First-principles data

Formula & Space group & System & Functional & Remark & Result \\
\hline
Cu$_3$Ag$_7$ & C2/m & under 4 GPa pressure & HSE06 & - & V/N 15.5 Å³ per atom \\
NbY$_3$O$_7$ & Pnma & - & MACE-MPA-0 (machine-learned potential) & - & minimum optical phonon frequency ω$_{min}$ at the Γ point (imaginary modes negative) 47.38 1/cm \\
Al$_4$RhNi & P3m1 & - & PBEsol & doubtful & mean density of states in a window of roughly ±0.2 eV centred on E$_F$ 0.436 states/eV per atom \\
CoMn3 & P4/nmm & - & r2SCAN+rVV10 & doubtful: it includes the strain energy of another functional's geometry & enthalpy of formation 0.26 eV atom⁻¹ \\
SnIn$_2$Ag$_4$ & R$\bar{3}$m & - & PBEsol & - & mean density of states in a window of roughly ±0.2 eV centred on E$_F$ 0.347 states/eV per atom \\
CsHAs$_2$MoO$_9$ & P2$_1$/c & - & PET-OMat-S (machine-learned potential) & - & minimum optical phonon frequency ω$_{min}$ at the Γ point (imaginary modes negative) 19.51 1/cm \\
Nb5W2 & R-3m & - & HSE06 & - & mean density of states in a window of roughly ±0.2 eV centred on E$_F$ 0.821 states/eV per atom \\
VHfSe$_2$Te$_2$ & Cm & - & HISS & - & largest on-site spin moment 1.914 μ_B \\